DFT results

| Crystal | Symmetry | Case | Method | Remark | Result |
|---|---|---|---|---|---|
| CHCHCHCHCHC on the Ru/Si-terminated CsCl-type RuSi(110) surface | - | - | r2SCAN+rVV10//rev-vdW-DF2 | the same calculation in rev-vdW-DF2 missed its lab check | formation energy (against CH4(g) and H2(g)) 7.97 eV |
| clean Ru(0001) surface | - | reaction AlMe3 → AlMe2* + Me* (AlMe3 = trimethylaluminium) at a full inhibitor layer of acetic acid (bound by AcOH → C2H3O2* + ½ H2; 7.6 per nm²), 1.57 nm² cell, gas at 10 Pa | transition-state theory on rev-vdW-DF2//r2SCAN+rVV10 | not checked against measurements; from a constrained structure, not a true saddle; the inhibitors move aside, over an unknown barrier; with estimated vibrations | log10 of the rate constant of the reaction from the adsorbed state in s⁻¹ (250 °C) -20.5 |
| InGaZnO4 | P2/m | O-site N, Ga and Zn ordered in rows, charge +1, spin 1, on the O site with 2 Ga and 2 Zn at a mean 1.99 Å, about Cs symmetry, nucleus: In with 6 O at 2.15 to 2.25 Å, 3.12 Å from the atom with the most spin | r2SCAN on HSE06 geometries | this charge is never the stable one | quadrupole coupling eQVzz/h of ¹¹⁵In 185 MHz; net spin on the atom (in its Voronoi cell) -0.003 electrons |
| splitting of chemisorbed SiI4 into adsorbed SiI3 and an iodine adatom on Si-terminated NiSi2(111) | - | - | harmonic transition-state theory on rev-vdW-DF2 | this method missed its lab check on barriers; an adsorbate has partly split | log10 of the forward rate constant in s⁻¹ (200 °C) 11.5; log10 of the forward rate constant in s⁻¹ (300 °C) 11.6; log10 of the forward rate constant in s⁻¹ (400 °C) 11.7 |
| reconstructed, initially clean β-Ga2O3(010) slab with 2 F substituted for each of 10.2 O atoms per nm² | - | 1.37 nm² cell | HSE06//r2SCAN+rVV10 | a rebuilt layer, which a real surface needn't reach | shift of the vacuum level from the unmodified surface (against the potential deep in the slab) 0.89 eV |
| wurtzite GaN | - | H interstitial defect complexed with interstitial N, charge 0, C1 symmetry, local vibrational mode: the 7th highest of 8, in a phonon gap | r²SCAN | - | share of the mode's kinetic energy (on an N 1.02 Å from the defect's H) 0.41; share of the mode's kinetic energy (on the defect's N) 0.23; share of the mode's kinetic energy (on a Ga 1.87 Å from the defect's N) 0.09; share of the mode's kinetic energy (on a nearby Ga) 0.06; share of the mode's kinetic energy (on the defect's H) 0.04; share of the mode's kinetic energy (on a Ga 1.86 Å from the defect's N) 0.03 |
| bare W(110) | - | ordered monolayer of the sulfonic acid C12H26O3S (R-SO3H → RSO3* + ½ H2, R = dodecyl), 4.72 molecules per nm², 1 per cell | r2SCAN+rVV10 on rev-vdW-DF2 geometries | not checked against measurements | reaction energy per molecule (from the uncoated surface and the gas, negative if favourable) -3.69 eV; work function of the uncoated surface 5.02 eV |
| bare monoclinic WO3(001) substrate | - | ordered monolayer of the sulfonic acid C12H26O3S (R-SO3H → RSO3* + H*, R = dodecyl, H* on a surface anion) | rev-vdW-DF2 | this kind of calculation missed its lab check; at one density or more, protons moved, so the layer isn't quite the equation's product | packing density with the lowest energy per molecule (out of 1.84 and 3.69) 3.69 molecules/nm² |
| gaseous C5F12⁻ | - | doublet, much stretched, anion of: perfluoropentane | ωB97X-D3(BJ) | - | least positive Hirshfeld charge on one F atom -0.46 e; most positive Hirshfeld charge on one F atom -0.07 e; least positive Hirshfeld charge on one C atom -0.07 e; most positive Hirshfeld charge on one C atom 0.18 e; lowest Hirshfeld spin population on one F atom 0.00; highest Hirshfeld spin population on one F atom 0.29 |
| gas-phase reaction Zn(C2H5)F → ZnHF + C2H4 | - | - | transition-state theory on PBE0-D3(BJ) with Lindemann falloff | the same calculation in ωB97M-V missed its lab check on main-group rates | log10 of the rate constant in s⁻¹ (300 °C, in 100 Pa of N2) -8.0 |
| the reaction Mo(PhEt)2* → Mo(cyclo[C(CHCH3)CHCHCHCHCH])(PhEt)* + H* on Mo(321) | - | PhEt: ethylbenzene | optB88-vdW//rev-vdW-DF2 | the same calculation in rev-vdW-DF2 missed its lab check | activation barrier from the adsorbed reactant 0.51 eV; energy of the transition state relative to the gas-phase reactant -5.02 eV |
| Th at the coincidence interface of Ir(111) with β-Si3N4(0001) | - | one solute atom per 1.60 nm², matched at 25:3 surface cells, rotated by 30°, Si3N4 strained by 3.2% and 3.2% | r²SCAN | not checked against measurements; an idealized interface, with no sites tried inside the Si3N4 | free-surface segregation energy from a substitutional site in bulk Ir (negative if bound) (solute on the Ir fracture surface) -4.60 eV |
| Au adatom on free-standing graphene with a tetravacancy (one C and its three nearest neighbours removed) | - | where it lands, in a periodic sheet of 68 atoms | r2SCAN+rVV10 | - | work function (on the atom's side) 4.42 eV |
| amorphous In-Ga-Zn oxide (In:Ga:Zn = 2:3:1) | - | Ga atom (neighbours O at 1.78, 1.94 and 1.95 Å; H at 1.54 Å; nearest metal Ga at 3.08 Å; 1.54 Å from the defect) at interstitial H (charge -1; as H on metal; nearest metals Ga at 1.5 Å, Ga at 1.9 Å, Ga at 3.1 Å, Ga at 3.6 Å and In at 3.8 Å) | LAK ΔSCF on r2SCAN geometries | not checked against measurements; a learned potential made the glass; usually not the lowest form at this charge; includes a lasting rearrangement of the glass; without the cell's charged background, about 0.2 eV higher per unit of positive charge | core-level Ga 2p binding-energy shift (relative to its element's mean in the defect-free film) -0.11 eV |
| the reaction Ti(C6H6)2(g) + 1/2 [AlI3]2(g) + 3/2 H2(g) → TiAl(s) + 2 C6H6(g) + 3 HI(g) | - | - | ωB97M(2) with measured sublimation enthalpies and rev-vdW-DF2's formation energy of the solid | the same calculation in ωB97M-V missed its lab check | reaction enthalpy at 298 K 2.57 eV |
| SiC | P6_3mc | double-layer Shockley stacking fault (6,2) on the (0001) basal plane, 4H polytype, Zhdanov numbers counted towards the Si face, under 3% compressive strain along the plane's normal, counting the work against that constant stress, repeated every 49 Å | r²SCAN | not checked against measurements | theoretical band gap narrowing 0.735 eV; valence band edge relative to the perfect crystal's 0.020 eV; conduction band edge relative to the perfect crystal's -0.715 eV |
| Si2ON2 | Cmc21 | Mg on Si's site | HSE06 | - | zero phonon line (electron capture at charge -1) 4.76 eV; relaxation energy (electron capture at charge -1) 1.14 eV; mean phonon energy (electron capture at charge -1) 96 meV; lower bound on the Huang Rhys factor (electron capture at charge -1) 11.9; classical barrier to nonradiative capture (electron capture at charge -1) 2.86 eV; emission peak if radiative (electron capture at charge -1) 3.62 eV |
| the gas-phase dissociative ionization e⁻ + HfClBr2 → HfClBr + Br⁺ + 2 e⁻ | - | - | PBE0-D3(BJ)//ωB97X-D3(BJ) | not checked against measurements | thermochemical threshold energy at 0 K 16.31 eV |
| α-BeO | - | Be-site In, charge -1, no free-carrier scattering, averaged over directions | r2SCAN + T-matrix and Boltzmann transport | this method missed its lab check on dopants that give free carriers; the defect's scattering is probably a little low | lattice thermal conductivity at 300 K (1e17 defects/cm³) 352 W/(m K); lattice thermal conductivity at 300 K (1e18 defects/cm³) 339 W/(m K); lattice thermal conductivity at 300 K (1e19 defects/cm³) 264 W/(m K); lattice thermal conductivity at 300 K (1e20 defects/cm³) 100 W/(m K); lattice thermal conductivity at 300 K (1e21 defects/cm³) 22.0 W/(m K) |
| clean (0001)-oriented α-Al2O3 surface | - | surface O atom (bonded to 3 Al, and to Al of the adsorbate; 0.2 Å below the adsorbate-free surface's top heavy atom; one of 3 alike) beside intact adsorbed AlMe3, coverage 0.73 per nm² | PBEsol ΔSCF on r2SCAN+rVV10 geometries | its lab check passed, but had no case like this; at best metastable, as a reacted form is lower | core-level O 1s binding energy (from the vacuum level of the adsorbate-free surface, calibrated to one measured line) 536.34 eV; core-level O 1s binding-energy shift (relative to the substrate's own line) 0.88 eV |
| Si2Cl6* → SiCl2SiCl3* + Cl* on Co/Si-terminated CoSi(100) | - | - | harmonic transition-state theory on RPBE//rev-vdW-DF2 | an adsorbate has partly split | log10 of the backward rate constant in s⁻¹ (300 °C, per site at unit coverages) 4.5 |
| β-Si3N4(0001) slab carrying 6.0 OH and 6.0 NH surface groups per nm² | - | reaction O-H* + Ru(tmm)(CO)3 → O-Ru(CO)3(tmm·H)* (Ru(tmm)(CO)3 = tricarbonyl(trimethylenemethane)ruthenium) at a full inhibitor layer of (dimethylamino)trimethylsilane (bound by SiMe3(NMe2) + H* → SiC3H9* + C2H7N; 2.0 per nm²), 1.50 nm² cell, gas at 10 Pa | transition-state theory on optB88-vdW//r2SCAN+rVV10 | not checked against measurements; no saddle was found; the product can fall back, so it assumes a further step that takes 1 s; the products lie above the transition state; the slab has a lower form; with estimated vibrations | log10 of the net rate per site in s⁻¹, ignoring competing reactions (150 °C) -33.8; log10 of the net rate per site in s⁻¹, ignoring competing reactions (250 °C) -30.0; log10 of the net rate per site in s⁻¹, ignoring competing reactions (350 °C) -27.5 |
| gaseous InHEt | - | name: ethylhydridoindium | ωB97X-D3(BJ) | - | zero-point energy 1.879 eV |
| bare TiN(100) | - | full inhibitor layer of 3-hexyne (bound by hexyne → C6H9* + ½ H2), 1.78 nm² cell, 2.8 molecules per nm² | r2SCAN+rVV10 | its electronic state is in doubt | mean length of the C-Ti bonds to the surface 2.38 Å; mean Bader charge of a molecule's largest adsorbed fragment -0.60 e; change in the cell's dipole moment from the uninhibited surface (positive if its positive end points outward) -0.42 e Å |